First-principles data

Formula; Case; Theory; Remark; Result
CH3Br* → CH3* + Br* on the Si/Ti-terminated C54-TiSi2(131) surface (lattice parameters a < b < c); -; harmonic transition-state theory on optB88-vdW//rev-vdW-DF2; the same calculation in rev-vdW-DF2 missed its lab check on barriers; "log₁₀ of the forward rate constant kf (s⁻¹) at 200 °C 8.3; log₁₀ of the forward rate constant kf (s⁻¹) at 300 °C 9.1; log₁₀ of the forward rate constant kf (s⁻¹) at 400 °C 9.6; base-10 logarithm of the per-site reverse rate constant in s⁻¹ at 300 °C and unit coverages -6.1; log10 of the reactive sticking coefficient at 300 °C 0.0"
surface reaction Al(C2H5)3(a) → Al(C2H5)2(a) + C2H5(a) on Al-terminated Al3Ta(110) with I preadsorbed at 5.0 atoms nm⁻²; slab cell with a surface area of 1.4 nm²; harmonic transition-state theory on RPBE//rev-vdW-DF2; "an adsorbed state may be short-lived; the saddle has no imaginary mode on a rigid slab; may be too fast, as any rise to the separated fragments isn't counted; the reactant is unbound in this method, so this means little"; "log₁₀ of the forward rate constant kf (s⁻¹) at 200 °C 3.2; log₁₀ of the forward rate constant kf (s⁻¹) at 300 °C 4.6; log₁₀ of the forward rate constant kf (s⁻¹) at 400 °C 5.5"
reaction IrCl(CO)3* + B* → Ir(CO)3* + BCl* on Ir(111) precovered with 21.3 B per nm²; slab cell with a surface area of 1.03 nm²; harmonic transition-state theory on optB88-vdW//rev-vdW-DF2; "the same calculation in rev-vdW-DF2 missed its lab check on clean surfaces' barriers; the surface itself rearranges; an adsorbed state may be short-lived; the search may have missed a lower arrangement of the layer; may be too fast, as any rise to the separated fragments isn't counted"; "log10 of the forward rate constant in site⁻¹ s⁻¹ at 200 °C and unit coverages 5.8; log10 of the forward rate constant in site⁻¹ s⁻¹ at 300 °C and unit coverages 7.3; log10 of the forward rate constant in site⁻¹ s⁻¹ at 400 °C and unit coverages 8.5"
the reaction NH2NH* → NH2N* + H* on Pt(111); -; harmonic transition-state theory on RPBE//rev-vdW-DF2; -; "log₁₀ of the forward rate constant kf (s⁻¹) at 200 °C 1.4; log₁₀ of the forward rate constant kf (s⁻¹) at 300 °C 3.5; log₁₀ of the forward rate constant kf (s⁻¹) at 400 °C 5.0; base-10 logarithm of the per-site reverse rate constant in s⁻¹ at 300 °C and unit coverages 1.0"
reaction Al(CH3)2(Cp)* → Al(CH3)(Cp)* + CH3* on Al/Cu-terminated η2-CuAl(001) (axes b < c < a); -; harmonic transition-state theory on RPBE//rev-vdW-DF2; -; "log₁₀ of the forward rate constant kf (s⁻¹) at 200 °C 12.5; log₁₀ of the forward rate constant kf (s⁻¹) at 300 °C 12.5; log₁₀ of the forward rate constant kf (s⁻¹) at 400 °C 12.5; base-10 logarithm of the per-site reverse rate constant in s⁻¹ at 300 °C and unit coverages 11.9; log10 of the reactive sticking coefficient at 300 °C -4.3"
elementary step AlI3* + * → AlI2* + I* on Ni2Al3(10-11) with Al termination; -; harmonic transition-state theory on rev-vdW-DF2; "this method missed its lab check on barriers; it probably has a faster way to split"; "log₁₀ of the forward rate constant kf (s⁻¹) at 200 °C 10.2; log₁₀ of the forward rate constant kf (s⁻¹) at 300 °C 10.7; log₁₀ of the forward rate constant kf (s⁻¹) at 400 °C 11.0; base-10 logarithm of the per-site reverse rate constant in s⁻¹ at 300 °C and unit coverages 9.6; log10 of the reactive sticking coefficient at 300 °C 0.0"
elementary step Mo(CH2CHCH2)4* → Mo(CH2CHCH2)3(CH2CHCH)* + H* on NH-covered Mo(110) with 9.1 preadsorbed NH per nm²; slab cell with a surface area of 1.75 nm²; harmonic transition-state theory on optB88-vdW//rev-vdW-DF2; "the same calculation in rev-vdW-DF2 missed its lab check on clean surfaces' barriers; the layer rearranges into a higher form than its reference, and a lower one may exist; the layer has a lower arrangement that the search missed; a lower path may have been missed; may be too fast, as any rise to the separated fragments isn't counted"; "log₁₀ of the forward rate constant kf (s⁻¹) at 200 °C 4.2; log₁₀ of the forward rate constant kf (s⁻¹) at 300 °C 5.8; log₁₀ of the forward rate constant kf (s⁻¹) at 400 °C 7.0"
SiHN(CH3)2(a) → N(CH3)2(a) + SiH(a), Ti5Si3(0001), Si/Ti termination; -; harmonic transition-state theory on optB88-vdW//rev-vdW-DF2; "the same calculation in rev-vdW-DF2 missed its lab check on barriers; the program warned about an electronic state"; "log₁₀ of the forward rate constant kf (s⁻¹) at 200 °C 3.7; log₁₀ of the forward rate constant kf (s⁻¹) at 300 °C 5.5; log₁₀ of the forward rate constant kf (s⁻¹) at 400 °C 6.7; base-10 logarithm of the per-site reverse rate constant in s⁻¹ at 300 °C and unit coverages 5.2"
reaction CH3C(CH2)CH2* → tmm* + H* on Al-terminated NiAl(100); tmm: trimethylenemethane; harmonic transition-state theory on rev-vdW-DF2; this method missed its lab check on barriers; "log₁₀ of the forward rate constant kf (s⁻¹) at 200 °C 5.7; log₁₀ of the forward rate constant kf (s⁻¹) at 300 °C 7.0; log₁₀ of the forward rate constant kf (s⁻¹) at 400 °C 7.9; base-10 logarithm of the per-site reverse rate constant in s⁻¹ at 300 °C and unit coverages 0.7"
reaction Rh(hfac)(CO)2* → Rh(hfac)(CO)* + CO* on Rh(211) precovered with 5.6 NH per nm²; 1.78 nm² cell, hfac: hexafluoroacetylacetonate; harmonic transition-state theory on rev-vdW-DF2; "this method missed its lab check on clean surfaces' barriers; may be too fast, as any rise to the separated fragments isn't counted"; "log₁₀ of the forward rate constant kf (s⁻¹) at 200 °C 12.3; log₁₀ of the forward rate constant kf (s⁻¹) at 300 °C 12.6; log₁₀ of the forward rate constant kf (s⁻¹) at 400 °C 12.8; log₁₀ of the reaction probability per gas-surface collision at 300 °C, without blocking by the layer 0.0"
the reaction CH3OH* → CH3* + OH* on Ru(0001) precovered with 1.3 hfac per nm²; 1.59 nm² cell, hfac: hexafluoroacetylacetonate; harmonic transition-state theory on rev-vdW-DF2; "this method missed its lab check on clean surfaces' barriers; the barrier may be too high, as the path starts above the reactants' lowest state"; "log₁₀ of the forward rate constant kf (s⁻¹) at 200 °C -7.2; log₁₀ of the forward rate constant kf (s⁻¹) at 300 °C -3.5; log₁₀ of the forward rate constant kf (s⁻¹) at 400 °C -0.9; base-10 logarithm of the per-site reverse rate constant in s⁻¹ at 300 °C and unit coverages -11.2; log₁₀ of the reaction probability per gas-surface collision at 300 °C, without blocking by the layer -10.5"
reaction Hf(HN(CH3)2)(N(CH3)2)CpN* → Hf(N(CH3)2)CpN* + HN(CH3)2* on Hf/N-terminated HfN(100); -; harmonic transition-state theory on rev-vdW-DF2; "this method missed its lab check on barriers; the barrier may be far too high, as the path may not begin at the reactant's lowest pose; no saddle, as the path falls straight to the products"; "log₁₀ of the forward rate constant kf (s⁻¹) at 200 °C 3.8; log₁₀ of the forward rate constant kf (s⁻¹) at 300 °C 5.5; log₁₀ of the forward rate constant kf (s⁻¹) at 400 °C 6.7; base-10 logarithm of the per-site reverse rate constant in s⁻¹ at 300 °C and unit coverages 1.9"
Co(0001) surface reaction Co(acac)3* + O* → Co(CH3C(O)CHC(CH2)O)(acac)2* + OH*; acac: acetylacetonate; harmonic transition-state theory on optB88-vdW//rev-vdW-DF2; "the same calculation in rev-vdW-DF2 missed its lab check on barriers; the barrier may be far too high, as the path may not begin at the reactant's lowest pose; only an estimate, as no saddle converged"; "log10 of the forward rate constant in site⁻¹ s⁻¹ at 200 °C and unit coverages 3.1; log10 of the forward rate constant in site⁻¹ s⁻¹ at 300 °C and unit coverages 4.8; log10 of the forward rate constant in site⁻¹ s⁻¹ at 400 °C and unit coverages 6.1; base-10 logarithm of the per-site reverse rate constant in s⁻¹ at 300 °C and unit coverages 5.4"
surface step Cu(CH3NC(CH2)NCH3)_ads → Cu_ads + CH3NC(CH2)NCH3_ads on Al/Cu-terminated θ-CuAl2(101); -; harmonic transition-state theory on r2SCAN+rVV10//rev-vdW-DF2; "the same calculation in rev-vdW-DF2 missed its lab check on barriers; the saddle has no imaginary mode on a rigid slab"; "log₁₀ of the forward rate constant kf (s⁻¹) at 200 °C 8.8; log₁₀ of the forward rate constant kf (s⁻¹) at 300 °C 9.6; log₁₀ of the forward rate constant kf (s⁻¹) at 400 °C 10.1; base-10 logarithm of the per-site reverse rate constant in s⁻¹ at 300 °C and unit coverages 9.3"
reaction cyclo[C(CH2CH3)(SiCl2)CHCHCHCH]* → cyclo[C(CH2CH3)(SiCl)CHCHCHCH]* + Cl* on Ni/Si-terminated NiSi(010) (axes b < a < c); -; harmonic transition-state theory on optB88-vdW//rev-vdW-DF2; "the same calculation in rev-vdW-DF2 missed its lab check on barriers; the saddle has no imaginary mode on a rigid slab"; "log₁₀ of the forward rate constant kf (s⁻¹) at 200 °C 9.0; log₁₀ of the forward rate constant kf (s⁻¹) at 300 °C 9.6; log₁₀ of the forward rate constant kf (s⁻¹) at 400 °C 10.1; base-10 logarithm of the per-site reverse rate constant in s⁻¹ at 300 °C and unit coverages 8.2"
the reaction Pt(CH3)2(CO)2* → Pt(CH3)(CO)2* + CH3* on Si-terminated PtSi(011) (axes b < a < c) precovered with 5.7 I per nm²; 1.58 nm² cell; harmonic transition-state theory on optB88-vdW//rev-vdW-DF2; "the same calculation in rev-vdW-DF2 missed its lab check on clean surfaces' barriers; the surface itself rearranges; the layer rearranges into a higher form than its reference, and a lower one may exist; may be too fast, as any rise to the separated fragments isn't counted"; "log₁₀ of the forward rate constant kf (s⁻¹) at 200 °C -7.5; log₁₀ of the forward rate constant kf (s⁻¹) at 300 °C -4.2; log₁₀ of the forward rate constant kf (s⁻¹) at 400 °C -1.8; log₁₀ of the reaction probability per gas-surface collision at 300 °C, without blocking by the layer -16.5"
the reaction Sc(Me-amd)Cp2* → Sc(CH3NC(CH3)NCH2)Cp2* + H* on Al/Sc-terminated Al3Sc(111) precovered with 10.3 Sc per nm²; 2.03 nm² cell, Me-amd: N,N'-dimethylacetamidinate; harmonic transition-state theory on optB88-vdW//rev-vdW-DF2; "the same calculation in rev-vdW-DF2 missed its lab check on clean surfaces' barriers; the program warned about an electronic state; an adsorbate's ring lies on the surface, and has nearly left its metal; an adsorbed state may be short-lived; it may split as it lands; may be too fast, as any rise to the separated fragments isn't counted; further bonds break past the saddle"; "log₁₀ of the forward rate constant kf (s⁻¹) at 200 °C 11.8; log₁₀ of the forward rate constant kf (s⁻¹) at 300 °C 12.0; log₁₀ of the forward rate constant kf (s⁻¹) at 400 °C 12.1"
the reaction H2* → 2 H* on Al-terminated γ-TiAl(110) precovered with 13.9 N per nm²; 1.37 nm² cell; harmonic transition-state theory on RPBE//rev-vdW-DF2; "the surface itself rearranges; the layer rearranges into a lower form than its reference; an adsorbed state may be short-lived; the layer has a lower arrangement that the search missed; counts from the reactant's rearranged layer; the top may be too high, as its layer is in a higher form than the reactant's; may include a further rebuilding of the surface; a lower path may have been missed"; "log₁₀ of the forward rate constant kf (s⁻¹) at 200 °C 11.6; log₁₀ of the forward rate constant kf (s⁻¹) at 300 °C 11.7; log₁₀ of the forward rate constant kf (s⁻¹) at 400 °C 11.8"
the reaction SiH3CH3* → CH3* + SiH3* on Si-terminated CoSi2(111) precovered with 9.9 Cl per nm²; 1.12 nm² cell; harmonic transition-state theory on rev-vdW-DF2; "this method missed its lab check on clean surfaces' barriers; the surface itself rearranges; the layer has a lower arrangement that the search missed; may include a further rebuilding of the surface; no saddle, and the path may rise further"; "log₁₀ of the forward rate constant kf (s⁻¹) at 200 °C -21.6; log₁₀ of the forward rate constant kf (s⁻¹) at 300 °C -15.2; log₁₀ of the forward rate constant kf (s⁻¹) at 400 °C -10.7"
the reaction Al(CH3CH(CH2)CH3)3Cl* → Al(CH3CH(CH2)CH3)2Cl* + CH3CH(CH2)CH3* on Al/Ru-terminated RuAl(110); -; harmonic transition-state theory on optB88-vdW//rev-vdW-DF2; "the same calculation in rev-vdW-DF2 missed its lab check on barriers; a lower path, on which other bonds change too, may exist"; "log₁₀ of the forward rate constant kf (s⁻¹) at 200 °C 6.3; log₁₀ of the forward rate constant kf (s⁻¹) at 300 °C 7.5; log₁₀ of the forward rate constant kf (s⁻¹) at 400 °C 8.4; base-10 logarithm of the per-site reverse rate constant in s⁻¹ at 300 °C and unit coverages -2.0"
reaction Ru(CO)4* → Ru(CO)3* + CO* on Ru/Si-terminated CsCl-type RuSi(110) precovered with 10.3 H per nm²; slab cell with a surface area of 0.97 nm²; harmonic transition-state theory on optB88-vdW//rev-vdW-DF2; "the same calculation in rev-vdW-DF2 missed its lab check on clean surfaces' barriers; the layer rearranges into a higher form than its reference, and a lower one may exist; it may split as it lands; only an estimate, as no saddle converged; may be too fast, as any rise to the separated fragments isn't counted"; "log₁₀ of the forward rate constant kf (s⁻¹) at 200 °C 9.7; log₁₀ of the forward rate constant kf (s⁻¹) at 300 °C 10.2; log₁₀ of the forward rate constant kf (s⁻¹) at 400 °C 10.5"
Al(CH3CH(CH2)CH3)(EtCp)(ads) → Al(EtCp)(ads) + CH3CH(CH2)CH3(ads) on IrAl(110) (mixed Al/Ir termination); -; harmonic transition-state theory on optB88-vdW//rev-vdW-DF2; "the same calculation in rev-vdW-DF2 missed its lab check on barriers; an adsorbate's ring lies on the surface, and has nearly left its metal; a much lower path may exist"; "log₁₀ of the forward rate constant kf (s⁻¹) at 200 °C -0.9; log₁₀ of the forward rate constant kf (s⁻¹) at 300 °C 1.8; log₁₀ of the forward rate constant kf (s⁻¹) at 400 °C 3.6"
the reaction MoH2Cp2* → MoH2(Cp)* + (Cp)* on Si-terminated Mo5Si3(110); -; harmonic transition-state theory on RPBE//rev-vdW-DF2; "the saddle has no imaginary mode on a rigid slab; DFT didn't follow the whole path; the reactant is unbound in this method, so this means little"; "log₁₀ of the forward rate constant kf (s⁻¹) at 200 °C 11.1; log₁₀ of the forward rate constant kf (s⁻¹) at 300 °C 11.5; log₁₀ of the forward rate constant kf (s⁻¹) at 400 °C 11.8"
reaction SiH3CH3* → CH3* + SiH3* on Ni-terminated δ-Ni2Si(100) (axes b < a < c) precovered with 13.4 Si per nm²; slab cell with a surface area of 1.05 nm²; harmonic transition-state theory on RPBE//rev-vdW-DF2; "the surface itself rearranges; the reactant is unbound in this method, so this means little"; "log₁₀ of the forward rate constant kf (s⁻¹) at 200 °C -6.2; log₁₀ of the forward rate constant kf (s⁻¹) at 300 °C -3.1; log₁₀ of the forward rate constant kf (s⁻¹) at 400 °C -1.0"
formation of cyclo[CH(SiI)CHCHCHCH]* and I* from cyclo[CH(SiI2)CHCHCHCH]* on the Sc/Si-terminated ScSi(010) slab (bulk axes c < a < b); -; harmonic transition-state theory on RPBE//rev-vdW-DF2; only an estimate, as no saddle converged; "log₁₀ of the forward rate constant kf (s⁻¹) at 200 °C 11.1; log₁₀ of the forward rate constant kf (s⁻¹) at 300 °C 11.4; log₁₀ of the forward rate constant kf (s⁻¹) at 400 °C 11.7; base-10 logarithm of the per-site reverse rate constant in s⁻¹ at 300 °C and unit coverages -1.3"